[DFT (r2SCAN)] orthorhombic K₃LiSi₄ (Pnma), temperature: 300: phonon thermal conductivity κph in the direction where it is highest, from the Boltzmann equation with r2SCAN at 300 K = 0.59 W/mK, isotope-pure κph at T = 300 K, averaged over directions (BTE, r2SCAN) = 0.57 W/mK, four-phonon contribution to the total scattering rate of heat-carrying phonons at 300 K (BTE, r2SCAN) = 11.0 %, phonon mean free path at which the normalized cumulative κL reaches 0.5 (BTE with r2SCAN, T = 300 K) = 8.0 nm, r2SCAN-BTE κl ∥ a at 300 K = 0.59 W/mK, lattice contribution to the thermal conductivity along b at 300 K (Boltzmann transport, r2SCAN meta-GGA) = 0.58 W/mK
[DFT (r2SCAN)] triclinic BaO₉PbSi₃Sr (P-1): net magnetization = 0.00 μ_B/atom
[r²SCAN+rVV10] MgBi2 (Cmcm): enthalpy of formation = -0.04 eV atom⁻¹
[DFT (r2SCAN)] trigonal As₂LiYZn (P3m1): average volume per atom = 20.2 Å³/atom
[hybrid DFT (HSE06)] monoclinic AgAs₂ (P2₁/c): net magnetization = 0.00 μ_B/atom
[DFT (r2SCAN)] rhombohedral IrLaRu₃Sn₆Te₆ (R-3): enthalpy of formation = -0.50 eV atom⁻¹
[DFT (r2SCAN)] orthorhombic rhodium orthovanadate (Cmcm): net magnetization = 0.00 μ_B/atom
[DFT (r2SCAN)] Zr3ON (R-3), (11-23) surface: work function = 3.65 eV
[HSE06 with spin-orbit coupling where it matters, over all directions] rhombohedral CuLuTe₄Zn₂ (R3m): CBM effective mass = 0.29 m_0
[DFT (r2SCAN)] cubic CuSSe (P2₁3): net magnetization = 0.00 μ_B/atom
[DFT (r2SCAN)] orthorhombic Al₄CoMg (Cmcm): enthalpy of formation = -0.15 eV atom⁻¹
[hybrid DFT (HSE06)] tetragonal CsInTe₂ (I4/mcm), temperature: 300: largest eigenvalue of the κl tensor at 300 K (HSE06 + BTE) = 1.75 W/mK, average lattice thermal conductivity without isotope scattering at 300 K from the Boltzmann transport equation using HSE06 = 0.88 W/mK, HSE06-BTE ratio of four-phonon to total scattering for heat-conducting modes at T = 300 K = 19.8 %, κ-weighted median phonon MFP (HSE06, BTE, 300 K) = 7.4 nm, HSE06 lattice thermal conductivity in the a direction at 300 K from the phonon BTE = 0.43 W/mK, κL along b at 300 K (BTE, HSE06) = 0.43 W/mK
[r²SCAN+rVV10] monoclinic S₆Ta₂Zr (C2/m): modulus of rigidity (G) = 32 GPa, elastic modulus (E) = 78 GPa
[DFT (r2SCAN)] monoclinic Cs₂Se₃V (C2/m): enthalpy of formation = -1.29 eV atom⁻¹
[r²SCAN+U] Y2Cu12MgO16 (Fm-3): bulk modulus B = 166 GPa
[r²SCAN+D4] trigonal STe (P3₂21): modulus of rigidity (G) = 10 GPa, elastic modulus (E) = 25 GPa
[DFT (r2SCAN)] rhombohedral gallium(III) fluoride (R-3c), NSP calculation: enthalpy of formation = -2.89 eV atom⁻¹ [expt.: GaF3 (R-3c): formation enthalpy -1174.9 kJ/mol, or -3.0442 eV/atom (298 K)]
[DFT (r2SCAN)] triclinic Ag₂As₄HgSe₁₂Tl₂Zn₃ (10-1) surface (P1): surface energy γ = 0.23 J m⁻²
[r²SCAN+U] tetragonal CrO₇TaTb₂ (P4₁22): average volume per atom = 12.1 Å³/atom
[phonons at Γ and the response to a field (r²SCAN)] orthorhombic CuNbTe₆W₂ (Cmc2₁), temperature: 600, bands: hse06, carriers: holes, doping: 19: ε_static as supplied to AMSET = 16.9, effective polar optical phonon energy ħω_po = 18 meV
[DFT (r2SCAN)] triclinic GeHfNbO₁₆SmZr₄ (001) surface (P1): surface energy γ = 0.92 J m⁻²
[DFT (r2SCAN)] Ba3LaLu2ScO9 (R3): D_calc = 6.84 g/cm3, energy relative to the most stable decomposition products = 20 meV per atom
[DFT (r2SCAN)] NaTlS (Pnma), (001) surface: valence band maximum below the vacuum level = 4.01 eV
[r²SCAN+rVV10] rhombohedral C₂Ta₃ (R-3m): net magnetization = 0.00 μ_B/atom
[derived from HSE06, and from the Bethe-Salpeter equation (on r²SCAN's bands, from G0W0's gap), with any spin-orbit correction] cubic trisodium niobate (I-43m): first bright exciton energy with spin-orbit correction = 5.25 eV
[DFT (r2SCAN)] orthorhombic Al₄CuScSiTi (Pmm2): D_calc = 3.97 g/cm3, cohesive energy per atom = 4.38 eV atom⁻¹, DOS(EF) = 0.329 per eV per atom
[Boltzmann equation in r²SCAN+rVV10] orthorhombic Ag₄Al₃As₈InK₈ (P222), temperature: 300: isotropically averaged lattice contribution to the thermal conductivity at 300 K (vdW-corrected r2SCAN) = 0.79 W/mK, minimum principal component of κph(300 K) from the BTE at the r²SCAN level = 0.57 W/mK, κph anisotropy ratio (max/min, 300 K, r2SCAN-BTE) = 1.85, average relative linewidth ⟨Γ/ω⟩ at 300 K from the r2SCAN phonon Boltzmann equation = 6.60 %, coherence fraction κC/(κP + κC) at 300 K from r2SCAN BTE calculations = 25.00 %
[perturbation theory (r²SCAN)] trigonal gallium monotelluride (P-3m1), temperature: 600, bands: hse06, carriers: holes, doping: 19: ion-clamped dielectric constant passed to AMSET = 8.8
[DFT (r2SCAN)] tetragonal Bi₃Ga₄Sb (I-42m): bulk modulus B = 45 GPa
[an optimally tuned hybrid with spin-orbit coupling] tetragonal scandium orthotantalate (P-42₁m): calculated band-gap energy = 5.33 eV
[DFT (r2SCAN)] hexagonal Nb₅PS₄ (P-6m2): enthalpy of formation = -1.10 eV atom⁻¹
[AMSET without the carriers' screening of phonons (r²SCAN's bands fitted to HSE06's, with spin-orbit coupling)] cubic CdGa₁₂K₄P₄Sb₆ (I-43m), temperature: 900, bands: hse06, carriers: electrons, doping: 19: AMSET thermopower at n = 10¹⁹ cm⁻³ and T = 900 K = -437 μV/K, AMSET power factor at 900 K and optimal electron doping = 58.1 μW/(cm K²), AMSET power factor at 900 K and optimal electron doping along the most favourable axis = 58.1 μW/(cm K²), thermoelectric power factor (PF) anisotropy ratio, best/worst axis, with electron doping optimised for the best axis (AMSET, T = 900 K) = 1.0, zT_max (n-type, 900 K, assumed κ_lat) = 1.90